Crystal	Symmetry	System	Theory	Remark	Result
α-quartz SiO2	P3221	As on Si's site next to interstitial F, charge -1, spin 1/2, about C1 symmetry, nucleus: Si with 4 O at 1.60 to 1.63 Å, 3.07 Å from the atom with the most spin	DFT-HSE06	this charge is never the stable one; the isotropic part lacks core polarization	²⁹Si isotropic hyperfine coupling constant -7.74 MHz; axial spin-dipolar term b of the ²⁹Si A-tensor (A∥ = a_iso + 2b) -1.80 MHz
one Co ad-atom on Co(0001), θ_I = 1/4	-	-	transition-state theory on RPBE	not checked against measurements; the added element's arrangement is assumed; the prefactor is assumed, and may be tenfold off	site-to-site jump frequency per path along the easiest direction at 25 °C 1.6e+07 s⁻¹; site-to-site jump frequency per path along the easiest direction at 100 °C 2.7e+08 s⁻¹; site-to-site jump frequency per path along the easiest direction at 250 °C 7.2e+09 s⁻¹; site-to-site jump frequency per path along the easiest direction at 400 °C 4.7e+10 s⁻¹
aqueous acid attack by H3O⁺ on cluster-modeled SnO2 (Sn(OH)3-OSn(OH)3) with hydrolytic Sn-O bond rupture	-	4 further explicit waters, etchant at 1 mol/L, hydrolysis	LC-ωPBE-D3(BJ)/SMD//B3LYP-D4	this method missed its lab check; the change with temperature is unreliable; the metal has fewer neighbors than in many solids, so may react far more easily than its film; the metal may hold too few waters; ωB97M-V's barriers on metals are below measured ones; forms with a further bridge, which can be much lower, were left out	log10(k_Eyring/s⁻¹) per bond at 80 °C with 1 mol/L etchant 6.2; log10(k_Eyring/s⁻¹) per bond at 160 °C with 1 mol/L etchant 7.4
Ru_5 cluster on the clean wurtzite ZnO(10-10) surface	-	lowest form found, unreacted with the surface	DFT-PBEsol	the same calculation in r2SCAN+rVV10 missed its lab check	per-atom energy with the bulk metal as zero 2.59 eV; E_bind per atom, free-atom reference (positive = stable) 5.18 eV
wurtzite Al0.75Sc0.25N with Be on 18.8% of the cation sites and compensating vacancies on 6.25% of the N sites	-	stress-free, one quasi-random Al27Sc12Be9N45 cell	r²SCAN+rVV10	this method missed its lab check	electromechanical coupling coefficient k_t² 22.5 %
hexagonal SiC (4H, P6₃mc) containing 7.6×10²⁰ Sn atoms/cm³ in place of 1.56% of the C atoms	-	periodic array of neutral dopants, site beside 4 Si (hexagonal), at the undoped r2SCAN lattice, site symmetry 3m, no spin-orbit coupling	TASK on r²SCAN geometries	not checked against measurements; another form is close in energy, and other methods may prefer it	shift of the valence band maximum on doping, referenced to the host atomic cores -0.144 eV; spectral weight PKm(k) of the valence band edge state 80 %; fraction of the valence band edge state on tin 1.7 %; ΔE_CBM (doped minus undoped, host cores aligned) -0.044 eV; spectral weight retained by the conduction band edge 94 %; Sn-projected weight of the conduction-band edge 2.4 %
T-phase (P42/nmc) Hf0.5Zr0.5O2 (001) film with 6 layers of metal ions and vacuum on both sides	-	indexed on a 3.6 × 3.6 × 5.2 Å cell, Hf and Zr in alternate planes, 1×2 cell, bare	r²SCAN+rVV10	not checked against measurements; it may have no barrier to the lower form; only metastable	⟨d_bond⟩ in cation layer 1 from the surface (both faces averaged) 2.049 Å; ⟨d_bond⟩ in cation layer 2 from the surface (both faces averaged) 2.110 Å; ⟨d_bond⟩ in cation layer 3 from the surface (both faces averaged) 2.130 Å
4H-SiC	P63mc	P on Si's site next to interstitial H, 4H polytype, charge 0, on the Si site with 4 C at 1.89 to 1.90 Å	DFT-r2SCAN	such values missed their lab check	C 1s EB(defective) − EB(pristine) in the initial-state picture for an atom 1.8 Å from the defect centre 0.63 eV; C 1s binding-energy shift from the defect-free crystal in the initial-state approximation (average of 2 atoms 1.9 Å from the defect center) 0.42 eV; Si 2p binding-energy shift from the defect-free crystal in the initial-state approximation (average of 2 atoms 2.3 Å from the defect center) 0.01 eV; Si 2p binding-energy shift from the defect-free crystal in the initial-state approximation (average of 2 atoms 2.7 Å from the defect center) 0.11 eV; initial-state C 1s core-level binding energy shift relative to pristine bulk for an atom 2.8 Å from the defect center (3rd highest value among 3 inequivalent site types at that distance) -0.15 eV; initial-state C 1s BE shift vs. pristine bulk (2-atom average, 2.8 Å from defect center, 2nd highest value of 3 site types there) 0.00 eV
two-atom system of uncharged P and Hg in free space	-	lowest electronic state found, relative to the separate atoms	scalar-relativistic ωB97M-V	not checked against measurements	interatomic potential energy U(r) at r = 1.2 Å 56.37 eV; interatomic potential energy U(r) at r = 1.3 Å 36.71 eV; interatomic potential energy U(r) at r = 1.4 Å 23.94 eV; interatomic potential energy U(r) at r = 1.5 Å 15.52 eV; interatomic potential energy U(r) at r = 1.6 Å 9.942 eV; interatomic potential energy U(r) at r = 1.8 Å 3.876 eV
zinc blende AlN co-doped with 33.3% Mg and 16.7% Ta on the cation sites	-	stress-free, one quasi-random Al24Mg16Ta8N48 cell	HSE06 on r²SCAN+rVV10 geometries	not checked against measurements	VBO vs. wurtzite phase, anion-site alignment 0.35 eV; lowest unoccupied level relative to that of the wurtzite phase, aligned at the anions -0.73 eV
H atom adsorbed on Mo(321) at a H precoverage of 10.8 nm⁻²	-	1.67 nm² cell	rev-vdW-DF2	this method missed its lab check on clean surfaces; the clean surface's cell may differ in width	change in adsorbate binding energy from the clean surface (positive = weakened, negative = strengthened) 0.36 eV
HfSi(011) surface	Pnma	outer planes as cut: Hf2/Hf2/Si2/Si2 at depths of 0.0/0.8/1.6/2.2 Å, axes: 6.9 × 3.8 × 5.2 Å	r²SCAN+rVV10//rev-vdW-DF2	not checked against measurements	surface energy γ (at mid-range chemical potentials) 3.21 J/m²
TiN(100), starting from the clean surface, with 8.4 N per nm² each exchanged for 3 F	-	reaction N(surface) + 3 HF(g) → 3 F(surface) + NH3(g), 0.71 nm² cell	r²SCAN+rVV10	not checked against measurements; a rebuilt layer, which a real surface needn't reach	average ΔE of reaction over the coverage range from zero to the present coverage -3.41 eV; mean differential reaction energy over the coverage step from 5.6 per nm² to this coverage -2.55 eV
Rh_4 cluster on a 1T-PtSe2 monolayer	-	unreacted with the surface	r²SCAN+rVV10	this method missed its lab check; rests on an intact structure that is metastable against reacting with the surface; the flat form isn't level	energy of the heaped or upright form less the flat-lying form -0.38 eV
gas-phase reaction HfCl3(NEt2) → HfCl3 + NEt2	-	-	CCSD(T)//PBE0-D3(BJ)	not checked against measurements	bond dissociation energy at 298 K (as an enthalpy) 411.4 kJ mol⁻¹
solid Zn2(C8H18NO)2(Et)2 (C8H18NO has SMILES CC(CC(C)(C)[O-])N(C)C)	-	molecular crystal, space group P-1, 1 formula unit per primitive cell	rev-vdW-DF2	this method missed its lab check on differences between like compounds; melting and decomposition are ignored; this method overstates metal-organics' vapor pressures, on average over tenfold; this functional's sublimation energies depend on the pseudopotentials	log10(p_vap/Pa) at 25 °C -6.2; log10(p_vap/Pa) at 125 °C -0.1; log10(p_vap/Pa) at 175 °C 1.9; log10(p_vap/Pa) at 225 °C 3.5; T_subl at p_sat = 1 Torr 454 K
RuSi	Pm-3m	S_i center, most stable site, S next to 2 Si and 4 Ru	DFT-r2SCAN	-	shortest S-Si interatomic distance 2.07 Å; shortest S-Ru interatomic distance 2.20 Å; shortest distance from S to any Si site of the undistorted host lattice 1.48 Å
gaseous SeH(iPr)	-	name: hydrido(isopropyl)selenium	ωB97X-D3(BJ)	-	Se–H distance (center to ligand) 1.464 Å; Se–C distance (center to ligand) 1.961 Å; θ_C-Se-H 96 deg
bare Ir(111)	-	Cl atom (bonded to 3 Ir of the surface; one of 2 alike) of the adsorbed product of the step TiCl3* → TiCl2* + Cl* (earlier: TiCl4 dissociates at its bond to Cl), coverage 0.98 per nm²	r²SCAN+rVV10	the product may have lower forms	minimum Cl–Ir bond distance to the substrate 2.44 Å; longest Cl–Ir(surf) bond length 2.55 Å; vertical distance above the highest heavy atom of the adsorbate-free surface 1.9 Å
clean W(110) surface	-	reaction Hf(NMe2)4 → C8H23HfN4* + H* (by C-H scission; Hf(NMe2)4 = tetrakis(dimethylamido)hafnium) at a full inhibitor layer of benzotriazole (bound by benzotriazole → C6H5N3*; 2.0 per nm²), less one molecule per cell,, 1.48 nm² cell	r²SCAN+rVV10	-	reacting C–H bond distance at the saddle point 1.46 Å; reacting H–W bond distance at the saddle point 1.81 Å; reacting C–W bond distance at the saddle point 2.46 Å
amorphous Al2O3 with 7.2 OH per nm², carrying the product of O-H* + WF6 → O-WF5* + HF	-	H2 adsorbed, 1.11 nm² cell	r²SCAN+rVV10	one patch of a glass that a learned potential made; the precursor's own reaction is doubtful; the slab has a lower form	d_min(H_molecule–Al_surface) 2.94 Å; net charge of the adsorbed molecule by Bader charge analysis 0.00 e
clean Cu(111) surface	-	O atom (in MoO2; bonded to Mo, and to Cu of the surface) of the adsorbed product of the step MoO2Cl* → MoO2* + Cl* (earlier: MoO2Cl2 dissociates at its bond to Cl), coverage 1.14 per nm²	RPBE ΔSCF on r²SCAN+rVV10 geometries	not checked against measurements; the product may have lower forms	O 1s core-electron binding energy shift (ΔCEBE) relative to O bound to Mo in an isolated MoO2Cl2 molecule once the adsorbate-free substrate's work function is added -4.11 eV
gaseous Rh(NH2)(OAc)	-	name: (acetato)(amido)rhodium	ωB97M-V//ωB97X-D3(BJ)	not checked against measurements	electron affinity (adiabatic, anion rearranged) 1.64 eV
amorphous TiO2 with 4.1 OH/nm²	-	dicarbonyl(methylcyclopentadienyl)(nitrosyl)molybdenum adsorbed, 1.46 nm² cell, gas at 10 Pa	transition-state theory on r²SCAN+rVV10	not checked against measurements; one patch of a glass that a learned potential made	common logarithm of the fraction of sites occupied by the intact molecule at equilibrium at 250 °C, disregarding reactions -5.4